First-principles data

DFT-r2SCAN gives RhPt4In in C2/m, no. 12 an In 5p electron count per atom (filled states) of 2.2 and an occupied In 5p band centre relative to EF of -4.52 eV.
DFT-r2SCAN gives HfIn in P4/mmm, no. 123 a CIE 1976 lightness of 75, a CIELAB red-green coordinate a* of 0.00, a CIELAB yellow-blue coordinate b* of 3 and a colour coordinate C* (CIELAB) of 3.
r2SCAN+U predicts that Cu2CrF6 in Pnnm, no. 58 has a magnetic moment at the Cu site of -0.43 Bohr magnetons and a magnetic moment at the Cr site of 2.43 Bohr magnetons.
DFT-r2SCAN predicts that Y6AsP3S2 in C2/m, no. 12 has an average QTAIM atomic volume of Y of 15.2 Å^3, an average QTAIM atomic volume of As of 32.3 Å^3, an average QTAIM atomic volume of P of 30.4 Å^3 and an average QTAIM atomic volume of S of 28.6 Å^3.
DFT-r2SCAN predicts that CaZn3In in Cmme, no. 67 has an unscreened free-electron (Drude) plasma energy of 6.15 eV, a lowest unscreened intraband plasma energy over electric-field directions of 6.00 eV, a lowest plasmon energy of 11.73 eV, a quasi-static Q_LSPR (−ε1/ε2) at 633 nm of 0.53, a solar absorptance at zero transmittance of 30 % and a T_vis of a 10 nm film of 29 %.
r2SCAN+rVV10 gives Na2Cu(C5O5)2·6H2O in P-1, no. 2 an average QTAIM atomic volume of Na of 8.2 Å^3, an average QTAIM atomic volume of Cu of 10.1 Å^3, an average QTAIM atomic volume of H of 1.8 Å^3, an average QTAIM atomic volume of C of 7.1 Å^3 and an average QTAIM atomic volume of O of 17.2 Å^3.
DFT-HSE06 predicts that KNaCa2Br6 in R3, no. 146 has a computed minimum direct band gap of 5.82 eV, a computed band gap including spin-orbit coupling of 5.67 eV and a computed direct gap Eg,dir with spin-orbit coupling included of 5.67 eV.
DFT-r2SCAN gives WRu3 in P63/mmc a Fermi-level density of states g(EF) in the presence of SOC of 1.02 per eV per atom and an E_coh with spin-orbit coupling of 6.52 eV per atom.
DFT-r2SCAN predicts that YRh2GaGe in I4mm has a Fermi-level DOS projected onto Y 4d orbitals (per eV per Y atom) of 0.63, a Fermi-level DOS projected onto Rh 4d orbitals (per eV per Rh atom) of 0.28, a Fermi-level DOS projected onto Ga 4s orbitals (per eV per Ga atom) of 0.033, a Fermi-level DOS projected onto Ga 4p orbitals (per eV per Ga atom) of 0.18, a Fermi-level DOS projected onto Ge 4s orbitals (per eV per Ge atom) of 0.025 and a Fermi-level DOS projected onto Ge 4p orbitals (per eV per Ge atom) of 0.20.
r2SCAN+rVV10 predicts that RbKAl2Cl8 in R-3, no. 148 has a density of states effective mass for electrons of 0.43 m_0, an effective density of states at the conduction band edge at room temperature of 7.2e+18 per cm³, a gap to the next-higher conduction band of 1.47 eV, a mh of 11 m_0, a hole DOS mass mdh of 20 m_0 and a 300 K effective density of valence-band states NV of 2.2e+21 per cm³.
DFT-r2SCAN gives Sc8CTe3S3 in R-3m, no. 166 a Fermi-level DOS projected onto Sc 3d orbitals (per eV per Sc atom) of 0.74, a Fermi-level DOS projected onto C 2p orbitals (per eV per C atom) of 0.017, a Fermi-level DOS projected onto Te 5s orbitals (per eV per Te atom) of 0.005, a Fermi-level DOS projected onto Te 5p orbitals (per eV per Te atom) of 0.051 and a Fermi-level DOS projected onto S 3p orbitals (per eV per S atom) of 0.036.
DFT-r2SCAN gives KLYF in P21/c, no. 14 a linear pressure coefficient of Eg of 106 meV/GPa, a computed dE_g/d ln V of -5.76 eV, a computed derivative of the smallest direct gap with respect to ln V of -5.87 eV and a bulk modulus B of 54.5 GPa.